Calculated properties

Q: What does r2SCAN+rVV10 give for vacancy-compensated Sc-doped Pca2₁ Hf$_{0.75}$Zr$_{0.25}$O$_{2}$, Sc on 12.5% of cation sites and vacancies on 3.12% of O sites (zero stress, single Hf$_{21}$Zr$_{7}$Sc$_{4}$O$_{62}$ SQS, single domain, axis 1 ∥ long axis, axis 3 ∥ P (fluorite reference)) (remark: functionals disagree widely)?
A: The clamped-ion piezoelectric constant e33 is 0.50 C/m² and the internal-strain part of the piezoelectric constant e33 is -1.05 C/m².

Q: What does r2SCAN+rVV10 give for polar orthorhombic (Pca21) Hf0.75Zr0.25O2 with Al on 6.25% of the cation sites and compensating vacancies on 1.56% of the O sites (stress-free, one quasi-random Hf23Zr7Al2O63 cell, single domain, axis 1 the long one and 3 along the polarization as counted from fluorite)?
A: The clamped-ion piezoelectric constant e33 is 0.55 C/m², the internal-strain part of the piezoelectric constant e33 is -1.98 C/m² and the clamped-ion elastic constant C33 is 454 GPa.

Q: What does r2SCAN+rVV10 give for wurtzite GaN alloyed with Be and Hf at 4.17% and 4.17% of the cation sites, respectively (zero pressure, one Ga$_{44}$Be$_{2}$Hf$_{2}$N$_{48}$ SQS, single-domain state)?
A: The clamped-ion piezoelectric constant e33 is -0.89 C/m², the internal-strain part of the piezoelectric constant e33 is 1.73 C/m² and the clamped-ion elastic constant C33 is 455 GPa.